DFT results

When a H interstitial defect (H_i) in orthorhombic barium scandium oxide Ba5Sc6O14 [Cmc2_1] is calculated with the study of a defect (r²SCAN, against HSE06's band edges), the defect's formation energy in mid-gap, under the growth that favours it is 0.52 eV.
When a Co interstitial defect (Co_i) in tetragonal MgHgSi2As4 [I-4] is calculated with the study of a defect (r²SCAN, against HSE06's band edges), the defect's formation energy in mid-gap, under the growth that favours it is 2.54 eV and the interstitial's formation energy in mid-gap, from its element is 1.66 eV.
We ran the study of a defect (r²SCAN+rVV10, against HSE06's band edges) on a P interstitial defect (P_i) in rhombohedral ordered MgSe0.75S0.25 [R3m] and found that its defect's formation energy in mid-gap, under the growth that favours it is 2.79 eV and its interstitial's formation energy in mid-gap, from its element is 2.79 eV.
When a Ti dopant on a Ge site (Ti_Ge) in trigonal GaGeO3 [P-31m] is calculated with the study of a defect (r²SCAN, against HSE06's band edges), the defect's formation energy in mid-gap, under the growth that favours it is 1.51 eV.
When interstitial Cu in Sr12Al14O33 [I-4] is calculated with the study of a defect (r²SCAN, against HSE06's band edges), the defect's formation energy in mid-gap, under the growth that favours it is 0.71 eV and the interstitial's formation energy in mid-gap, from its element is 0.71 eV.
When a Sc dopant on a Ta site (Sc_Ta) in orthorhombic barium tantalum oxide Ba2Ta2O7 [Cmcm] is calculated with the study of a defect (r²SCAN, against HSE06's band edges), the defect's formation energy in mid-gap, under the growth that favours it is 2.11 eV.
We ran the study of a defect (r²SCAN+rVV10, against HSE06's band edges) on a Sb dopant on a Te site (Sb_Te) in monoclinic Ga3AsTe2Se [Cm] and found that its defect's formation energy in mid-gap, under the growth that favours it is 0.83 eV.
We ran the study of a defect (r²SCAN, against HSE06's band edges) on a Hg dopant on a Bi site (Hg_Bi) in rhombohedral lanthanum bismuth oxide LaBiO3 [R3c] and found that its defect's formation energy in mid-gap, under the growth that favours it is 0.55 eV.
When a H interstitial defect (H_i) in monoclinic calcium gallium phosphide Ca3Ga2P4 [C2/c] is calculated with the study of a defect (r²SCAN+rVV10, against HSE06's band edges), the defect's formation energy in mid-gap, under the growth that favours it is 0.97 eV.
We ran the study of a defect (r²SCAN, against HSE06's band edges) on a Sb dopant on a Ge site (Sb_Ge) in monoclinic Cd2Ge2AsP3 [C2] and found that its defect's formation energy in mid-gap, under the growth that favours it is 0.97 eV and its defect's formation energy in mid-gap on its cheapest site, under the growth that favours it is 0.97 eV.
We ran the study of a defect (r²SCAN+rVV10, against HSE06's band edges) on a Li interstitial defect (Li_i) in orthorhombic ordered InAs0.75P0.25 [Pmm2] and found that its defect's formation energy in mid-gap, under the growth that favours it is -0.19 eV and its interstitial's formation energy in mid-gap, from its element is -1.12 eV.
We ran the study of a defect (r²SCAN, against HSE06's band edges) on an Ag interstitial defect (Ag_i) in tetragonal ordered Cd0.75Zn0.25Te [I-42m] and found that its defect's formation energy in mid-gap, under the growth that favours it is 0.81 eV and its interstitial's formation energy in mid-gap, from its element is 0.81 eV.
We ran the study of a defect (r²SCAN, against HSE06's band edges) on a Co dopant on a Ge site (Co_Ge) in monoclinic Cu2CdGeTeS3 [Cm] and found that its defect's formation energy in mid-gap, under the growth that favours it is 1.33 eV and its defect's formation energy in mid-gap on its cheapest site, under the growth that favours it is 1.33 eV.
We ran the study of a defect (r²SCAN, against HSE06's band edges) on a vanadium dopant on a Ge site in pyrite-type GeN2 and found that its defect's formation energy in mid-gap, under the growth that favours it is 0.08 eV.
We ran the study of a defect (r²SCAN, against HSE06's band edges) on a Co interstitial defect (Co_i) in monoclinic ordered Ta0.5Nb0.5O2 [C2/m] and found that its defect's formation energy in mid-gap, under the growth that favours it is 3.10 eV and its interstitial's formation energy in mid-gap, from its element is 3.10 eV.
When an Al dopant on a Mg site (Al_Mg) in monoclinic Ag2MgSiSe2S2 [C2] is calculated with the study of a defect (r²SCAN, against HSE06's band edges, with one trapped carrier's self-interaction removed), the defect's formation energy in mid-gap, under the growth that favours it is 0.58 eV.